First-principles data

PBEsol predicts that WSiC2 (Cm, no. 8) has a mean distance from the W site to its 4 nearest neighbours of 2.058 Å.